Calculated properties

With LDA, we obtain for F<sub>8</sub>SiZn<sub>2</sub> (C2/m) (remark: doubtful: it includes the strain energy of another functional's geometry) a formation energy of -2.84 eV/atom. Calculations on Cu substituting for Sn (4-fold site) in Mg3CdSn2O6 (Pm) (1 in 4) with HSE06 yield a theoretical width of the largest electronic gap close to E<sub>F</sub> of 1.966 eV, a theoretical energy gap between occupied and unoccupied states of 1.966 eV, a net spin magnetic moment per cell of 1 Bohr magnetons and a maximum atom-resolved spin moment of 0.707 Bohr magnetons. Calculations on CaCu<sub>4</sub>MgSe<sub>6</sub>Si<sub>2</sub>Te<sub>2</sub> (Cm) with LAK (remark: doubtful: it includes the strain energy of another functional's geometry) yield a mixing enthalpy with respect to Cm MgCu<sub>2</sub>SiSe<sub>3</sub>Te and Cm CaCu<sub>2</sub>SiSe<sub>3</sub>Te of 13.57 meV/atom. With r²SCAN, we obtain for a neutral ruthenium vacancy defect (Va<sub>Ru</sub>) (4-fold site) in Ru<sub>3</sub>V<sub>2</sub> (I4/mmm) (25-atom cell) an average DOS within approximately ±0.4 eV of the Fermi level of 0.818 states/eV per atom. With PBEsol, we obtain for monoclinic In4LiMgSr6 (C2/m) a shear sound speed (polycrystalline) of 1.970 km/s and a Debye temperature from elastic wave velocities of 203.1 K. With HSE06, we obtain for BiInTe<sub>2</sub> (Cm) an atomic volume of 35.2 Å³/atom. Calculations on PSbSnSr<sub>2</sub> (P-1) with PBEsol yield a theoretical width of the largest electronic gap close to E<sub>F</sub> of 0.459 eV and a theoretical energy gap between occupied and unoccupied states of 0.459 eV. Calculations on the (100) surface of FeSb2O6 (P42/mnm) (4.7 Å film) with PBEsol+DMFT yield a maximum PM-phase persistent d-shell moment of 4.719 Bohr magnetons and an instantaneous d-shell moment (maximum over sites) of 4.748 Bohr magnetons. With HSE06, we obtain for a neutral platinum self-interstitial (Pt<sub>i</sub>) in Au<sub>2</sub>Ba<sub>6</sub>PtZn (R3) (30-atom cell, from the pure elements) (remark: doubtful: it includes the strain energy of another functional's geometry) a defect formation enthalpy ΔH<sub>f</sub> of -1.59 eV. With PBEsol, we obtain for a (10-10)-oriented film of CoFe<sub>3</sub>Ta<sub>2</sub> (about 12 Å thick (on the ordered crystal's own axes), with Ru for the outermost Fe) an average DOS within approximately ±0.2 eV of the Fermi level of 1.230 states/eV per atom, a spin polarisation of the electronic states near the Fermi level of -5.50 % and a maximum atom-resolved spin moment of 1.658 Bohr magnetons. With r²SCAN, we obtain for a gallium atom occupying an antimony lattice site (Ga<sub>Sb</sub>) (4-fold site) in Cu<sub>4</sub>PdSb<sub>3</sub>Sr<sub>2</sub> (C222) (1 in 9) an average DOS within approximately ±0.4 eV of the Fermi level of 0.288 states/eV per atom. Calculations on a gold atom occupying a ruthenium lattice site (Au<sub>Ru</sub>) in Ga<sub>2</sub>PdRu (Fm-3m) (1 in 8) with PBEsol+DMFT yield a maximum PM-phase persistent d-shell moment of 0.169 Bohr magnetons and an instantaneous d-shell moment (maximum over sites) of 1.455 Bohr magnetons. Calculations on La2Ir3CuAl4 (C222) with r²SCAN yield an a-axis length of 5.983 Å, a lattice parameter b of 5.984 Å and a lattice parameter c of 10.52 Å. With HSE06, we obtain for a neutral Ga interstitial in InGa3Al2P6 (C222) (24-atom cell) a theoretical width of the largest electronic gap close to E<sub>F</sub> of 0.281 eV and a theoretical energy gap between occupied and unoccupied states of 0.000 eV. Calculations on a tungsten atom occupying a zirconium lattice site (W<sub>Zr</sub>) in zirconium disilicide (C2/c) (1 in 10) with LDA yield an average DOS within approximately ±0.4 eV of the Fermi level of 0.345 states/eV per atom. With PBEsol, we obtain for a neutral Sn-on-Zr antisite (site 2 of 2) in ZrSnS2Se2 (Cm) (24-atom cell, from the pure elements) a defect formation enthalpy ΔH<sub>f</sub> of 3.13 eV. With PBEsol, we obtain for the (100) surface of W5Mo4 (C2/m) (9.4 Å film) a theoretical band-gap energy of 0.00 eV. Calculations on the (0 1 0) surface plane of potassium dititanate (C2/m) (7.5 Å film) with r²SCAN yield a theoretical band-gap energy of 4.02 eV. With vdW-DF2, we obtain for a neutral Al vacancy (13-fold site) in VNi2Al3 (P4/mmm) (24-atom cell) an average DOS within approximately ±0.4 eV of the Fermi level of 0.662 states/eV per atom. Calculations on PbSeTeZn (P3m1) with PET-OMat-S+D3(BJ) (machine-learned potential) yield a VRH shear modulus G of 11.63 GPa, an isotropic Young's modulus in the Voigt–Reuss–Hill (VRH) scheme of 30.57 GPa, an elastic constant C<sub>11</sub> of 64.64 GPa, an elastic constant C<sub>12</sub> of 28.39 GPa, an elastic constant C<sub>13</sub> of 14.63 GPa and an elastic constant C<sub>33</sub> of 28.87 GPa. Calculations on CaGePd (P2<sub>1</sub>/c) with r²SCAN yield a formation energy of -0.82 eV/atom. Calculations on a neutral antimony-on-silver antisite defect (Sb<sub>Ag</sub>) in AgFr<sub>3</sub>K<sub>2</sub>Sb<sub>2</sub> (R-3m) (32-atom cell) with HSE06 (remark: doubtful) yield a theoretical width of the largest electronic gap close to E<sub>F</sub> of 0.346 eV and a theoretical energy gap between occupied and unoccupied states of 0.346 eV. Calculations on Ge<sub>3</sub>SiSn<sub>2</sub> (I-4m2) with LDA yield an average DOS within approximately ±0.2 eV of the Fermi level of 0.045 states/eV per atom. With vdW-DF-C09, we obtain for the (110) surface of Hf2Nb2Zn (I4/mmm) (9.4 Å film) (remark: doubtful: it includes the strain energy of another functional's geometry) a γ<sub>surf</sub> of 2.36 J m⁻².